We ran r2SCAN on the Zr2RuPd2Pb2(001) surface [I4/mmm] and found that its vacuum work function is 4.27 eV.